Relaxed structures from a DFT study of these cases:
- interstitial N in Al6Re (Cmcm)
- interstitial N next to a vacancy of Al in Al6Re (Cmcm)
- interstitial N next to a vacancy of Re in Al6Re (Cmcm)

They can include metastable forms and reference structures, such as a clean host or a free molecule. Learned potentials proposed many of the starting structures, and made any amorphous part.

A periodic cell (Al192NRe31), relaxed in r2SCAN:
224
Lattice="0 13.1501 -8.9985 0 13.1501 8.9985 15.1758 0 8.9985" pbc="T T T"
Al 0.078 12.317 -8.065
Al 1.379 14.563 -6.753
Re 0.049 10.167 -6.719
N 3.794 12.038 -5.563
Al 0.066 12.335 -5.425
Al 1.323 9.809 -4.471
Al 2.499 13.262 -4.537
Al 5.089 13.262 -4.537
Al 1.348 16.454 -4.507
Al 3.794 10.928 -3.912
Al 0.019 7.426 -3.58
Al 3.794 17.307 -3.562
Al 0.015 20.61 -3.594
Al 7.643 13.982 -3.508
Al 1.404 11.753 -2.306
Al 6.184 11.753 -2.306
Re 0.022 16.156 -2.259
Re 7.566 16.156 -2.259
Al 1.365 5.212 -2.173
Al 2.407 8.518 -2.206
Al 5.181 8.518 -2.206
Al 8.948 11.776 -2.186
Re 3.794 12.886 -2.249
Al 2.435 15.09 -2.169
Al 5.153 15.09 -2.169
Al 1.382 18.377 -2.218
Re 3.794 19.467 -2.235
Al 3.794 10.665 -1.043
Al 0.008 14.042 -0.851
Al 7.58 14.042 -0.851
Al 3.794 17.383 -0.831
Al 1.346 3.227 0.014
Al 2.461 6.642 -0.006
Al 5.127 6.642 -0.006
Al 1.334 9.862 0.007
Al 6.254 9.862 0.007
Al 8.925 9.859 0.015
Al 2.462 13.091 0.004
Al 5.126 13.091 0.004
Al 12.713 13.119 0.005
Al 10.05 13.166 0.002
Al 1.329 16.445 0.002
Al 6.259 16.445 0.002
Al 8.921 16.455 -0.009
Al 2.469 19.824 0.02
Al 5.119 19.824 0.02
Al 1.344 22.936 0.025
Al 3.794 2.306 0.926
Al 0.001 5.705 0.898
Al 7.587 5.705 0.898
Al 3.794 9.021 0.92
Al 11.401 8.988 0.897
Al 7.598 12.265 0.911
Al 3.794 15.511 0.854
Al 11.387 15.569 0.902
Al 0.019 18.871 0.91
Al 7.569 18.871 0.91
Al 3.794 22.245 1.144
Al 2.449 24.525 2.137
Al 5.139 24.525 2.137
Re 7.598 3.579 2.25
Al 2.392 4.666 2.222
Al 5.196 4.666 2.222
Re 3.794 6.837 2.245
Al 8.963 7.942 2.246
Re 11.376 13.434 2.247
Al 8.955 14.516 2.242
Al 13.799 14.516 2.241
Re 7.594 16.717 2.238
Al 2.432 17.785 2.187
Al 5.156 17.785 2.187
Al 10.018 17.8 2.245
Al 8.943 21.115 2.235
Re 11.389 6.859 2.253
Al 1.373 7.939 2.276
Al 6.215 7.939 2.276
Re 0 10.138 2.261
Re 7.588 10.138 2.261
Al 2.421 11.222 2.263
Al 5.167 11.222 2.263
Al 10.021 11.222 2.25
Al 12.785 11.249 2.257
Re 3.794 13.416 2.26
Al 1.377 14.514 2.263
Al 6.21 14.514 2.263
Al 12.751 17.813 2.262
Re 3.794 19.998 2.288
Al 1.407 21.103 2.354
Al 6.181 21.103 2.354
Al 3.794 2.393 3.572
Al 7.599 5.717 3.595
Al 3.794 8.986 3.618
Al 11.392 9.006 3.584
Al 7.595 12.269 3.6
Al 3.794 15.578 3.579
Al 11.384 15.567 3.592
Al 7.65 18.855 3.581
Al 3.794 21.694 4.203
Al 6.24 3.304 4.492
Al 8.908 3.27 4.498
Al 2.467 6.568 4.508
Al 5.121 6.568 4.508
Al 10.049 6.598 4.504
Al 12.709 6.6 4.508
Al 1.337 9.871 4.515
Al 6.25 9.871 4.515
Al 8.924 9.853 4.505
Al 13.852 9.869 4.507
Al 2.471 13.116 4.509
Al 5.117 13.116 4.509
Al 12.714 13.149 4.485
Al 10.053 13.16 4.497
Al 8.921 16.433 4.499
Al 13.855 16.42 4.498
Al 1.337 16.516 4.494
Al 6.25 16.516 4.494
Al 2.407 19.452 4.481
Al 5.181 19.452 4.481
Al 12.715 19.749 4.504
Al 10.055 19.751 4.508
Al 6.265 22.959 4.528
Al 8.912 23.019 4.507
Al 11.373 4.171 5.388
Al 7.573 7.46 5.404
Al 11.389 10.732 5.41
Al 0.01 14.049 5.36
Al 7.578 14.049 5.36
Al 11.391 17.321 5.388
Al 7.569 20.576 5.418
Al 11.374 23.882 5.41
Al 3.794 10.688 5.523
Al 15.121 13.982 5.49
Al 3.794 17.241 5.508
Al 12.748 1.924 6.742
Al 8.951 5.205 6.732
Al 13.798 5.207 6.736
Al 2.428 8.516 6.749
Al 5.16 8.516 6.749
Al 8.966 11.786 6.715
Re 11.397 12.874 6.743
Al 2.413 15.074 6.691
Al 5.175 15.074 6.691
Al 10.016 15.074 6.742
Al 8.966 18.357 6.736
Al 13.813 18.355 6.732
Re 3.794 19.471 6.717
Re 11.367 26.024 6.743
Al 10.007 1.936 6.76
Al 6.206 5.227 6.781
Re 11.373 6.295 6.753
Al 10.011 8.505 6.775
Al 12.75 8.491 6.751
Re 7.593 9.59 6.765
Re 15.158 9.574 6.76
Al 1.377 11.78 6.767
Al 6.21 11.78 6.767
Al 13.816 11.776 6.812
Re 3.794 12.882 6.779
Al 12.756 15.086 6.76
Re 0.007 16.158 6.755
Re 7.581 16.158 6.755
Al 6.223 18.362 6.825
Re 11.391 19.445 6.753
Al 10.014 21.641 6.751
Al 12.753 21.655 6.775
Re 7.606 22.724 6.76
Re 15.17 22.74 6.765
Al 7.639 13.989 8.033
Al 11.381 4.153 8.083
Al 7.605 7.439 8.086
Al 15.162 7.452 8.105
Al 11.38 10.741 8.101
Al 11.382 17.303 8.083
Al 7.602 20.602 8.105
Al 15.159 20.589 8.086
Al 11.383 23.892 8.101
Al 3.794 17.384 8.213
Al 3.794 10.848 8.316
Al 13.85 3.296 8.995
Al 10.044 6.557 9.006
Al 12.706 6.569 9.003
Al 6.244 9.786 9.023
Al 8.899 9.915 9.016
Al 13.839 9.859 9.013
Al 10.05 13.119 9.003
Al 2.422 13.248 8.992
Al 5.166 13.248 8.992
Al 12.714 13.166 9
Al 6.241 16.377 9.012
Al 8.914 16.446 8.995
Al 13.843 16.455 8.989
Al 10.058 19.719 9.003
Al 12.72 19.707 9.006
Al 13.864 23.065 9.016
Al 11.363 8.988 9.895
Al 7.51 12.317 9.932
Al 15.165 12.265 9.91
Al 11.377 15.569 9.9
Re 15.166 3.579 11.248
Al 13.801 7.942 11.245
Al 12.742 11.222 11.249
Re 11.388 13.434 11.246
Al 8.965 14.516 11.239
Al 13.809 14.516 11.241
Al 6.208 14.563 11.244
Re 15.17 16.717 11.237
Al 12.746 17.8 11.244
Al 13.821 21.115 11.234
Re 11.375 6.859 11.252
Re 7.539 10.167 11.278
Al 9.978 11.249 11.256
Al 10.013 17.813 11.261
Al 15.164 5.717 12.593
Al 11.371 9.006 12.582
Al 7.522 12.335 12.572
Al 15.169 12.269 12.599
Al 11.379 15.567 12.59
Al 15.113 18.855 12.579
Al 13.84 9.853 13.503
Al 10.05 13.149 13.484
Al 12.711 13.16 13.495
Al 13.843 16.433 13.498
Al 13.798 11.786 15.713
Al 15.124 13.989 17.032

A periodic cell (Al192NRe31), relaxed in r2SCAN:
224
Lattice="0 13.1501 -8.9985 0 13.1501 8.9985 15.1758 0 8.9985" pbc="T T T"
Al 0.037 12.303 -8.077
Al 1.39 14.531 -6.745
Al 0.03 12.304 -5.433
Al 1.327 9.874 -4.516
Al 2.392 13.123 -4.477
Al 1.318 16.456 -4.511
Al 5.17 13.06 -4.431
Al 3.783 10.756 -3.652
Al 3.852 17.373 -3.701
Al 0.009 20.6 -3.593
Al 7.705 13.901 -3.438
Al 2.418 8.502 -2.251
Re 3.783 12.864 -2.263
Al 2.436 15.077 -2.251
Re 7.561 16.131 -2.278
Re 0.02 16.152 -2.266
Al 1.383 18.363 -2.274
Al 1.372 5.216 -2.247
Al 5.158 8.504 -2.232
Al 1.358 11.779 -2.208
Al 6.226 11.782 -2.211
Al 8.981 11.754 -2.176
Re 3.795 19.459 -2.246
Re 0.006 22.735 -2.242
Al 5.167 15.053 -2.104
Al 3.779 17.289 -0.963
Al 3.782 10.711 -0.942
Al 0.003 14.045 -0.862
Al 0.002 20.589 -0.909
Al 7.587 14.078 -0.793
Al 1.325 3.242 0.007
Al 2.461 6.603 -0.007
Al 5.124 6.552 0
Al 1.334 9.844 0
Al 8.92 9.834 0.007
Al 6.25 9.871 0.003
Al 5.114 13.095 0.017
Al 12.71 13.14 0.007
Al 2.463 13.151 0.005
Al 10.052 13.16 0.004
Al 1.342 16.446 -0.001
Al 6.25 16.513 -0.006
Al 8.915 16.463 -0.015
Al 2.456 19.682 -0.001
Al 5.134 19.65 -0.001
Al 1.324 23 0.013
Al 3.758 2.317 0.831
Al 3.803 22.056 0.792
Al 7.609 5.759 0.927
Al 3.8 8.985 0.902
Al 11.387 8.994 0.911
Al 7.598 12.245 0.901
Al -0.001 12.26 0.896
Al 3.808 15.565 0.897
Al 11.371 15.564 0.899
Al 7.603 18.867 0.924
Re 7.641 3.619 2.219
Al 2.408 4.651 2.211
Al 6.214 7.943 2.239
Re 0.001 10.136 2.249
Re 15.169 10.146 2.245
Al 2.419 11.227 2.239
Al 12.757 11.239 2.247
Al 6.214 14.508 2.237
Al 8.951 14.514 2.243
Al 13.792 14.52 2.248
Re 0.001 16.718 2.248
Re 7.585 16.713 2.244
Al 12.748 17.805 2.242
Re 3.79 20.015 2.247
Al 1.373 21.103 2.238
Al 6.215 21.088 2.224
Al 5.189 24.417 2.226
Al 2.412 24.506 2.218
Al 5.215 4.684 2.328
Re 3.792 6.843 2.251
Re 11.391 6.859 2.25
Al 1.371 7.936 2.256
Al 8.963 7.945 2.271
Re 7.587 10.137 2.258
Al 5.166 11.224 2.273
Al 10.011 11.222 2.254
Re 3.794 13.424 2.258
Re 11.368 13.431 2.252
Al 1.373 14.513 2.254
Al 2.427 17.802 2.252
Al 5.156 17.802 2.272
Al 10.01 17.799 2.251
Al 8.966 21.077 2.26
Al 3.631 2.342 3.496
Al 3.784 22.17 3.54
Al 7.591 5.7 3.629
Al 3.784 9.013 3.595
Al 11.385 8.991 3.601
Al 7.587 12.266 3.6
Al 3.786 15.554 3.609
Al 11.373 15.572 3.587
Al 7.582 18.842 3.605
Al -0.001 18.862 3.586
N 5.268 1.516 3.668
Al 6.21 3.057 4.404
Al 8.876 3.273 4.49
Al 2.459 6.588 4.501
Al 10.054 6.595 4.502
Al 12.716 6.569 4.498
Al 5.123 6.668 4.512
Al 6.243 9.841 4.511
Al 1.341 9.875 4.507
Al 8.917 9.861 4.507
Al 13.844 9.873 4.5
Al 2.468 13.112 4.505
Al 5.121 13.136 4.512
Al 12.706 13.148 4.498
Al 10.046 13.157 4.501
Al 6.251 16.435 4.492
Al 8.918 16.447 4.502
Al 13.844 16.42 4.496
Al 1.331 16.467 4.496
Al 2.458 19.727 4.494
Al 10.053 19.713 4.497
Al 12.715 19.736 4.501
Al 5.123 19.762 4.495
Al 6.255 22.97 4.483
Al 8.926 23.017 4.502
Al 11.367 4.159 5.399
Al 15.172 7.447 5.395
Al 7.593 7.457 5.414
Al 11.378 10.736 5.406
Al 0.007 14.046 5.355
Al 7.589 14.032 5.378
Al 3.798 17.333 5.39
Al 11.386 17.308 5.404
Al 7.599 20.601 5.389
Al 11.392 23.873 5.414
Al 3.801 10.7 5.509
Al 15.123 13.976 5.469
Al 12.751 1.928 6.732
Al 6.203 5.193 6.682
Al 8.942 5.199 6.739
Al 13.803 5.208 6.744
Re 11.378 6.292 6.744
Al 12.751 8.496 6.738
Re 15.174 9.582 6.741
Al 1.368 11.789 6.743
Al 8.963 11.777 6.716
Al 2.421 15.09 6.691
Al 5.162 15.094 6.721
Al 10.009 15.079 6.748
Al 6.211 18.369 6.718
Al 8.956 18.359 6.743
Al 13.813 18.357 6.749
Re 11.384 19.444 6.747
Re 3.791 19.46 6.74
Al 10.012 21.647 6.74
Re 7.582 22.732 6.744
Al 10.013 1.932 6.769
Al 2.426 8.51 6.761
Al 5.156 8.516 6.791
Al 10.009 8.498 6.76
Re 7.581 9.587 6.764
Al 6.217 11.79 6.753
Al 13.795 11.775 6.784
Re 3.795 12.892 6.784
Re 11.379 12.872 6.754
Al 12.752 15.079 6.765
Re 0.008 16.156 6.754
Re 7.573 16.157 6.752
Al 12.758 21.645 6.756
Re 11.389 26.019 6.753
Al 7.622 13.991 8.046
Al 11.38 4.165 8.094
Al 7.582 7.434 8.093
Al 15.172 7.445 8.082
Al 11.383 10.733 8.097
Al 3.783 17.333 8.104
Al 11.386 17.313 8.095
Al 7.576 20.59 8.07
Al 11.384 23.883 8.102
Al 3.787 10.866 8.268
Al 13.843 3.276 8.995
Al 10.047 6.573 8.992
Al 12.71 6.581 8.993
Al 13.842 9.85 8.997
Al 6.274 9.861 9.014
Al 8.925 9.861 8.996
Al 10.051 13.147 9.009
Al 2.403 13.201 8.992
Al 5.145 13.178 9.029
Al 12.715 13.158 9.001
Al 8.918 16.442 8.981
Al 13.85 16.45 8.989
Al 6.242 16.496 9.008
Al 12.717 19.728 8.996
Al 10.054 19.752 8.994
Al 13.844 23.019 8.997
Al 15.169 5.705 9.892
Al 11.38 8.986 9.902
Al 11.385 15.57 9.901
Al 15.169 18.856 9.903
Al 7.538 12.31 9.969
Al 6.265 14.591 11.1
Re 15.16 3.574 11.244
Re 11.381 6.85 11.247
Al 13.804 7.937 11.244
Re 7.609 10.115 11.241
Al 10.01 11.228 11.244
Al 12.752 11.22 11.246
Al 13.809 14.518 11.245
Al 10.03 17.819 11.248
Al 12.755 17.804 11.245
Re 11.39 13.432 11.25
Al 8.977 14.535 11.262
Al 13.806 21.094 11.25
Al 15.164 5.716 12.581
Al 11.384 8.988 12.591
Al 7.564 12.234 12.624
Al 15.174 12.265 12.591
Al 11.378 15.57 12.593
Al 13.848 9.85 13.498
Al 10.07 13.099 13.494
Al 12.72 13.159 13.498
Al 13.841 16.453 13.5
Al 13.799 11.773 15.709
Al 15.123 13.979 17.017

A periodic cell (Al191NRe32), relaxed in r2SCAN:
224
Lattice="0 13.1501 -8.9985 0 13.1501 8.9985 15.1758 0 8.9985" pbc="T T T"
Al 1.371 14.532 -6.714
Al 1.289 9.761 -4.491
Al 2.493 13.131 -4.483
Al 5.095 13.131 -4.483
Al 1.33 16.481 -4.493
Al 0.013 14.038 -3.614
Al 7.575 14.038 -3.614
Al 3.794 17.31 -3.56
Al 0 20.594 -3.588
Al 2.443 8.512 -2.375
Al 5.145 8.512 -2.375
Al 1.445 11.729 -2.336
Al 6.143 11.729 -2.336
Al 8.934 11.794 -2.251
Al 1.375 5.199 -2.247
Re 3.794 12.898 -2.245
Al 2.428 15.073 -2.241
Al 5.16 15.073 -2.241
Re 0.003 16.159 -2.248
Re 7.585 16.159 -2.248
Al 1.37 18.368 -2.231
Re 3.794 19.46 -2.245
Re 0 22.734 -2.245
Al 3.794 10.611 -1.193
Al 0.022 7.456 -0.888
Al 0.025 13.995 -0.935
Al 7.563 13.995 -0.935
Al 3.794 17.328 -0.883
Al 1.327 3.296 0.002
Al 2.473 6.594 -0.021
Al 5.115 6.594 -0.021
Al 1.347 9.859 -0.024
Al 6.241 9.859 -0.024
Al 8.91 9.873 -0.002
Al 2.475 13.099 -0.017
Al 5.113 13.099 -0.017
Al 10.044 13.158 -0.003
Al 12.707 13.159 0.001
Al 1.325 16.435 -0.001
Al 6.263 16.435 -0.001
Al 8.919 16.415 0.001
Al 2.468 19.732 0.008
Al 5.12 19.732 0.008
Al 1.326 23.013 0.006
Al 3.794 2.457 0.914
Al 0.004 5.702 0.896
Al 7.584 5.702 0.896
Al 11.377 8.992 0.903
Al 3.794 9.059 0.886
Al 0 12.293 0.914
Al 7.588 12.293 0.914
Al 15.156 12.296 0.923
Al 3.794 15.541 0.88
Al 11.384 15.569 0.91
Al 0.004 18.843 0.891
Al 7.584 18.843 0.891
Al 3.794 22.151 1.03
Re 3.794 0.358 2.247
Al 2.422 4.678 2.232
Al 5.166 4.678 2.232
Re 3.794 6.876 2.236
Al 8.956 7.946 2.246
Al 1.378 7.952 2.231
Al 6.21 7.952 2.231
Re -0.001 10.147 2.248
Re 7.588 10.147 2.248
Al 10.007 11.232 2.245
Re 3.794 13.421 2.243
Al 1.375 14.511 2.229
Al 6.213 14.511 2.229
Al 2.42 17.777 2.237
Al 5.168 17.777 2.237
Al 10.012 17.804 2.243
Re 3.794 19.935 2.247
Al 1.379 21.082 2.25
Al 6.209 21.082 2.25
Al 8.963 21.089 2.239
Re 7.592 3.577 2.254
Re 11.378 6.856 2.25
Re 15.154 10.147 2.259
Al 2.419 11.231 2.254
Al 5.169 11.231 2.254
Al 12.745 11.229 2.256
Re 11.381 13.433 2.253
Al 8.96 14.516 2.262
Al 13.802 14.524 2.262
Re 7.593 16.714 2.251
Al 12.754 17.807 2.252
Al 2.362 24.468 2.262
Al 5.226 24.468 2.262
N 3.794 23.328 2.467
Al 3.794 2.465 3.594
Al 0.003 5.724 3.583
Al 7.585 5.724 3.583
Al 3.794 9.003 3.575
Al 11.375 8.995 3.593
Al 0.004 12.282 3.593
Al 7.584 12.282 3.593
Al 15.172 12.269 3.618
Al 3.794 15.564 3.57
Al 11.377 15.571 3.597
Al 7.592 18.866 3.571
Al 3.794 22.094 3.882
Al 6.258 3.331 4.506
Al 8.92 3.292 4.503
Al 2.465 6.581 4.492
Al 5.123 6.581 4.492
Al 10.048 6.579 4.503
Al 12.707 6.566 4.501
Al 13.831 9.849 4.505
Al 1.327 9.861 4.495
Al 6.261 9.861 4.495
Al 8.919 9.861 4.498
Al 10.052 13.144 4.501
Al 2.464 13.154 4.495
Al 5.124 13.154 4.495
Al 12.71 13.163 4.505
Al 1.327 16.426 4.496
Al 6.261 16.426 4.496
Al 8.92 16.446 4.504
Al 13.844 16.442 4.503
Al 2.463 19.706 4.478
Al 5.125 19.706 4.478
Al 10.057 19.716 4.501
Al 12.716 19.73 4.503
Al 6.299 22.911 4.508
Al 8.933 22.999 4.505
Al 11.379 4.154 5.41
Al 7.588 7.443 5.411
Al 15.144 7.391 5.447
Al 3.794 10.729 5.404
Al 11.384 10.727 5.413
Al -0.001 14.019 5.402
Al 7.588 14.019 5.402
Al 3.794 17.294 5.394
Al 11.384 17.305 5.41
Al 7.619 20.541 5.447
Al 11.38 23.877 5.413
Al 10.004 1.918 6.748
Al 12.752 1.92 6.748
Al 2.414 8.492 6.726
Al 5.174 8.492 6.726
Re 15.165 9.568 6.745
Al 1.376 11.782 6.742
Al 6.212 11.782 6.742
Al 13.83 11.794 6.747
Re 3.794 12.866 6.745
Re 11.383 12.87 6.75
Al 2.425 15.066 6.748
Al 5.163 15.066 6.748
Al 10.012 15.07 6.748
Al 12.759 15.068 6.748
Re 3.794 19.426 6.731
Re 7.599 22.718 6.745
Re 11.381 26.02 6.75
Al 6.218 5.218 6.768
Al 8.958 5.206 6.76
Al 13.801 5.199 6.762
Re 11.377 6.29 6.753
Al 10.01 8.496 6.751
Al 12.747 8.489 6.763
Re 7.588 9.583 6.753
Al 8.963 11.781 6.75
Re 0 16.151 6.754
Re 7.588 16.151 6.754
Al 6.213 18.349 6.752
Al 8.963 18.349 6.762
Al 13.805 18.356 6.76
Re 11.387 19.44 6.753
Al 10.016 21.639 6.763
Al 12.754 21.646 6.751
Al 11.378 4.154 8.098
Al 7.591 7.446 8.098
Al 3.794 10.696 8.075
Al 11.392 10.737 8.098
Al 0.006 14.007 8.085
Al 7.582 14.007 8.085
Al 3.794 17.303 8.077
Al 11.385 17.304 8.098
Al 7.566 20.606 8.111
Al 15.173 20.596 8.098
Al 11.372 23.887 8.098
Al 13.842 3.281 9.003
Al 10.052 6.576 9
Al 12.715 6.571 8.999
Al 6.262 9.862 9.005
Al 8.923 9.864 9.002
Al 13.854 9.873 8.996
Al 2.472 13.143 9.007
Al 5.116 13.143 9.007
Al 10.057 13.159 9
Al 12.72 13.158 8.996
Al 6.261 16.446 9.001
Al 8.921 16.431 9.003
Al 13.844 16.415 9
Al 10.049 19.721 8.999
Al 12.711 19.726 9
Al 13.84 23.014 9.002
Al 11.387 8.992 9.901
Al 7.608 12.296 9.922
Al 11.38 15.569 9.909
Re 11.386 6.856 11.249
Al 13.808 7.946 11.245
Al 12.756 11.232 11.243
Re 15.17 16.714 11.249
Al 12.752 17.804 11.242
Al 13.8 21.089 11.238
Re 15.172 3.577 11.252
Re 7.609 10.147 11.258
Al 10.019 11.229 11.254
Re 11.383 13.433 11.251
Al 6.217 14.532 11.283
Al 8.961 14.524 11.261
Al 13.804 14.516 11.261
Al 10.01 17.807 11.25
Al 11.388 8.995 12.591
Al 7.592 12.269 12.617
Al 11.386 15.571 12.596
Al 15.171 18.866 12.569
Al 13.844 9.861 13.497
Al 12.712 13.144 13.499
Al 10.054 13.163 13.504
Al 13.843 16.446 13.503
Al 13.801 11.781 15.749

A periodic cell (Al191NRe32), relaxed in r2SCAN:
224
Lattice="0 13.1501 -8.9985 0 13.1501 8.9985 15.1758 0 8.9985" pbc="T T T"
Al 0.007 12.282 -8.093
Al 1.369 14.512 -6.71
Al 1.356 9.891 -4.49
Al 2.402 12.997 -4.464
Al 4.884 13.216 -4.454
Al 1.318 16.489 -4.495
N 6.604 12.78 -4.152
Al 0.001 7.437 -3.599
Al 7.783 14.054 -3.566
Al 3.781 17.293 -3.563
Al 0.001 20.592 -3.591
Al 6.157 11.817 -2.522
Al 1.376 5.206 -2.253
Al 2.434 8.502 -2.314
Al 5.165 8.489 -2.295
Al 1.413 11.734 -2.258
Re 3.784 19.453 -2.257
Re 3.714 12.929 -2.199
Al 2.397 15.094 -2.243
Al 5.14 15.072 -2.174
Re 7.574 16.164 -2.239
Al 1.362 18.371 -2.232
Re -0.001 22.732 -2.249
Al 8.973 11.779 -2.135
Al 3.839 10.629 -1.247
Al 0.013 7.441 -0.918
Al 0.019 14.006 -0.92
Al 7.588 13.991 -0.911
Al 3.778 17.335 -0.883
Al 1.324 3.273 0.002
Al 2.469 6.609 -0.02
Al 5.118 6.568 -0.014
Al 8.908 9.849 -0.003
Al 1.351 9.852 -0.014
Al 6.246 9.901 -0.032
Al 5.113 13.049 -0.026
Al 2.463 13.106 0.024
Al 10.066 13.193 0.004
Al 12.723 13.152 0.01
Al 1.32 16.436 0.005
Al 8.915 16.395 0.008
Al 6.258 16.46 0.006
Al 5.107 19.727 -0.007
Al 2.46 19.769 -0.001
Al 1.329 23.005 0.005
Al 3.776 2.402 0.874
Al 0.005 5.707 0.894
Al 7.589 5.679 0.881
Al 11.377 8.985 0.899
Al 3.796 9.06 0.862
Al 7.61 12.299 0.93
Al 3.803 15.524 0.855
Al 11.389 15.577 0.919
Al 7.595 18.837 0.885
Al 0.004 18.861 0.905
Al 3.795 22.185 1.003
Al 2.417 4.673 2.214
Al 5.156 4.665 2.23
Re 3.79 6.871 2.236
Al 8.953 7.942 2.247
Al 1.378 7.951 2.242
Al 6.203 7.953 2.207
Re 7.588 10.145 2.248
Re 15.16 10.144 2.245
Al 10.008 11.231 2.24
Al 1.375 14.517 2.233
Al 6.211 14.512 2.206
Al 2.427 17.806 2.235
Al 5.16 17.809 2.246
Al 10.008 17.801 2.238
Re 3.787 20.008 2.242
Al 6.208 21.064 2.186
Al 8.967 21.073 2.243
Al 2.429 24.364 2.238
Al 5.169 24.363 2.235
Re 3.785 0.283 2.265
Re 7.579 3.557 2.264
Re 11.375 6.854 2.252
Al 2.425 11.228 2.261
Al 5.168 11.23 2.272
Al 12.746 11.228 2.257
Re 3.799 13.426 2.258
Re 11.38 13.433 2.253
Al 8.957 14.519 2.272
Al 13.801 14.523 2.253
Re -0.001 16.724 2.25
Re 7.586 16.717 2.256
Al 12.754 17.805 2.256
Al 1.389 21.112 2.282
Al 3.77 2.465 3.552
Al 7.578 5.728 3.564
Al 3.79 9.004 3.568
Al 11.381 8.996 3.589
Al 0.015 12.282 3.597
Al 7.577 12.278 3.605
Al 15.134 12.285 3.587
Al 3.791 15.589 3.55
Al 11.366 15.566 3.603
Al 0 18.862 3.585
Al 7.578 18.872 3.567
Al 3.778 22.193 3.795
Al 6.285 22.794 4.439
Al 8.915 3.315 4.51
Al 6.252 3.354 4.524
Al 2.462 6.565 4.489
Al 5.119 6.577 4.489
Al 10.046 6.564 4.501
Al 12.711 6.582 4.5
Al 6.258 9.845 4.491
Al 13.857 9.845 4.496
Al 1.328 9.869 4.498
Al 8.919 9.863 4.494
Al 10.05 13.135 4.499
Al 2.47 13.158 4.499
Al 5.125 13.179 4.503
Al 12.704 13.17 4.505
Al 1.336 16.437 4.494
Al 6.257 16.407 4.493
Al 13.837 16.427 4.498
Al 8.916 16.461 4.504
Al 2.474 19.715 4.481
Al 10.055 19.696 4.495
Al 12.712 19.737 4.503
Al 5.128 19.787 4.478
Al 8.92 23.025 4.497
Al 11.386 4.162 5.4
Al 7.588 7.428 5.417
Al 3.797 10.74 5.388
Al 11.394 10.724 5.411
Al 0.014 14.019 5.405
Al 7.596 14.017 5.414
Al 15.168 14.022 5.407
Al 3.804 17.297 5.397
Al 11.384 17.304 5.412
Al 11.388 23.87 5.429
Al 7.631 20.538 5.455
Al 12.772 1.922 6.746
Al 13.808 5.209 6.742
Al 2.418 8.495 6.731
Al 5.162 8.493 6.745
Al 10.011 8.495 6.74
Re 7.586 9.58 6.737
Re 15.173 9.572 6.743
Al 1.374 11.783 6.744
Al 6.215 11.78 6.722
Al 13.823 11.794 6.741
Re 11.378 12.866 6.747
Al 2.426 15.066 6.749
Al 10.007 15.068 6.738
Re 0.004 16.156 6.75
Al 6.213 18.355 6.731
Al 13.797 18.362 6.75
Re 3.796 19.432 6.73
Re 7.577 22.728 6.725
Al 10.04 1.932 6.773
Al 6.211 5.221 6.765
Al 8.958 5.204 6.77
Re 11.382 6.293 6.75
Al 12.755 8.493 6.754
Al 8.962 11.779 6.766
Re 3.795 12.862 6.756
Al 5.164 15.065 6.763
Al 12.751 15.068 6.756
Re 7.588 16.155 6.752
Re 15.165 16.166 6.751
Al 8.96 18.348 6.783
Re 11.377 19.443 6.752
Al 10.006 21.649 6.752
Al 12.751 21.645 6.758
Re 11.425 26.021 6.76
Al 11.378 4.158 8.096
Al 7.578 7.456 8.104
Al 3.783 10.697 8.08
Al 11.389 10.735 8.098
Al 0.005 14.014 8.089
Al 7.564 14.022 8.102
Al 3.787 17.317 8.089
Al 11.374 17.305 8.101
Al 7.56 20.624 8.123
Al 15.166 20.595 8.093
Al 11.371 23.895 8.112
Al 13.844 3.294 8.999
Al 10.055 6.587 8.994
Al 12.719 6.566 8.996
Al 8.925 9.843 8.983
Al 6.252 9.878 8.983
Al 13.859 9.865 8.992
Al 2.454 13.141 9.006
Al 5.11 13.101 8.997
Al 10.054 13.171 9.005
Al 12.716 13.154 8.99
Al 8.915 16.403 9.013
Al 13.84 16.442 9.001
Al 6.248 16.459 8.988
Al 10.046 19.74 8.999
Al 12.708 19.717 9.002
Al 13.844 23.012 9.001
Al 11.393 8.984 9.895
Al 7.6 12.27 9.9
Al 15.171 12.294 9.916
Al 11.378 15.575 9.921
Al 6.185 14.536 11.097
Re 15.172 3.575 11.247
Re 11.387 6.852 11.246
Al 13.807 7.943 11.242
Re 7.598 10.103 11.213
Re 15.174 10.144 11.248
Al 10.037 11.21 11.214
Al 12.767 11.231 11.244
Re 11.409 13.431 11.238
Al 10.007 17.798 11.242
Al 13.808 21.085 11.24
Al 8.952 14.485 11.32
Al 13.809 14.523 11.251
Al 12.753 17.806 11.253
Al 7.727 12.205 12.541
Al 15.169 5.719 12.579
Al 11.372 8.996 12.588
Al 11.375 15.551 12.607
Al 13.844 9.851 13.496
Al 10.102 13.102 13.494
Al 12.733 13.153 13.496
Al 13.849 16.436 13.496
Al 13.812 11.779 15.751
